{"compound": "Zr2RuIn", "space_group": "P4/mmm", "system": "at 4 GPa", "method": "DFT-r2SCAN", "remark": "without LO-TO splitting", "top optical phonon [cm-1]": 217}
{"compound": "Ba3Pb2SnS6", "space_group": "C2", "method": "WC", "energy of formation [eV/atom]": -1.46}
{"compound": "cubic AlCa3O", "space_group": "Pm-3m", "system": "-1% uniaxial strain along [110]", "method": "DFT (LDA)", "remark": "doubtful: the k-mesh, or the interpolation on it, may be too coarse; without LO-TO splitting", "top optical phonon [cm-1]": 317}
{"compound": "WTi5", "space_group": "R32", "method": "EAM (force field)", "shear modulus (Hill average) [GPa]": 41.60, "Young's modulus (Hill average) [GPa]": 112.1, "elastic constant C11 [GPa]": 172.6, "elastic constant C12 [GPa]": 104.7, "elastic constant C13 [GPa]": 79.83, "elastic constant C33 [GPa]": 226.5}
{"compound": "AuCNS", "space_group": "Pnnm", "method": "DFT-HSE06", "mean electron mass [m_e]": 0.89}
{"compound": "rhombohedral PtW3Hf2", "space_group": "R-3m", "method": "DFT (LDA)", "density of states within about 0.2 eV of the Fermi level [states/eV per atom]": 0.867}
{"compound": "Rb2HI", "space_group": "P4/mmm", "method": "RPA@r2SCAN", "remark": "doubtful: the cell and its end members may not have kept one structure", "energy of mixing from RbI and RbH in the Fm-3m structure [meV/atom]": 116.6}
{"compound": "tetragonal Cr2SrC2", "space_group": "I4/mmm", "system": "+1% biaxial strain in the (001) plane, other dimensions held", "method": "r2SCAN+rVV10", "net moment [μB/atom]": 0.80}
{"compound": "tetragonal CuCdLa2", "space_group": "P4/mmm", "method": "DFT-HSE06", "bulk modulus [GPa]": 46}
{"compound": "cubic IrV2Ti", "space_group": "F-43m", "method": "DFT-HSE06", "calculated band gap [eV]": 0.00}
{"compound": "tetragonal VYS4", "space_group": "I41/a", "method": "DFT-PBEsol", "remark": "without LO-TO splitting", "top optical phonon [cm-1]": 461}
{"compound": "stannite copper manganese tin selenide", "system": "+2% biaxial strain in the (001) plane, other dimensions held", "method": "DFT-r2SCAN", "density of states within about 0.2 eV of the Fermi level [states/eV per atom]": 0.047, "spin polarisation near the Fermi level [%]": 65.36, "largest spin moment on one atom [μB]": 4.453, "energy relative to the unstrained cell [meV/atom]": 7.453, "mean in-plane stress, positive in tension [GPa]": 2.414}